Calculated properties

When a Si atom (bonded to 1 O at 1.64 Å, 1 N at 1.71 Å and 2 Si at 2.29 to 2.34 Å; bonded to the added N; 2.5 Å into the Si from the interface) at a regular Si-Si bond with added NH (charge 0; 1.2 Å into the Si from the interface) in a stack of SiO2 on Si(001) (model 3) is calculated with PBEsol ΔSCF on HSE06 geometries (remark: atoms' shifts narrowly missed their lab check; one small model of the interface; the frozen core made Si's shifts 12% too large in test molecules), the core-level Si 2p binding-energy shift (relative to the mean line inside the Si without the defect) is 0.88 eV, the initial-state part of the Si 2p shift (relative to the mean line inside the Si without the defect) is 0.27 eV and the final-state (screening) part of the Si 2p shift (relative to the mean line inside the Si without the defect) is 0.61 eV.
We ran PBEsol ΔSCF on HSE06 geometries on a Si atom (bonded to 4 Si at 2.34 to 2.38 Å; 2.7 Å from the defect's centre; 1.8 Å into the Si from the Si/SiO2 interface at the channel's upper face) at interstitial H (charge -1; 0.9 Å into the Si from the Si/SiO2 interface at the channel's upper face) in a stack of HfO2/SiO2/Si(001) (remark: atoms' shifts narrowly missed their lab check; one small model of the interface; the frozen core made Si's shifts 12% too large in test molecules) and found that its core-level Si 2p binding-energy shift (relative to the mean line inside the Si without the defect) is -0.75 eV, its initial-state part of the Si 2p shift (relative to the mean line inside the Si without the defect) is -0.85 eV and its final-state (screening) part of the Si 2p shift (relative to the mean line inside the Si without the defect) is 0.10 eV.
When a Si atom (bonded to 4 O at 1.60 to 1.64 Å; 6.1 Å from the defect's centre; 3.5 Å into the amorphous SiO2 from the other interface) at interstitial H (charge +1; 3.1 Å into the amorphous SiO2 from the interface) in a stack of (11-20) 4H-SiC with a nitrided SiO2 dielectric is calculated with HSE06 ΔSCF (remark: atoms' shifts narrowly missed their lab check; one small model of the interface; the frozen core made Si's shifts 12% too large in test molecules), the core-level Si 2p binding-energy shift (relative to the same atom without the defect) is 0.48 eV.
When a Si atom (bonded to 2 Si at 2.40 to 2.44 Å and 1 Ge at 2.46 Å; 0.0 Å from the defect's centre; 0.2 Å into the Si0.5Ge0.5 from the Si0.5Ge0.5/SiO2 interface at the channel's upper face) at a Si dangling bond (backed by two Si and one Ge) (charge -1; 0.2 Å into the Si0.5Ge0.5 from the Si0.5Ge0.5/SiO2 interface at the channel's upper face) in a stack of HfO2/SiO2 on (001) Si0.5Ge0.5 coherently strained to silicon is calculated with PBEsol ΔSCF on HSE06 geometries (remark: atoms' shifts narrowly missed their lab check; one small model of the interface; the alloy is an ordered stand-in; the frozen core made Si's shifts 12% too large in test molecules), the core-level Si 2p binding-energy shift (relative to the same atom without the defect) is -1.13 eV, the initial-state part of the Si 2p shift (relative to the same atom without the defect) is -0.94 eV and the final-state (screening) part of the Si 2p shift (relative to the same atom without the defect) is -0.19 eV.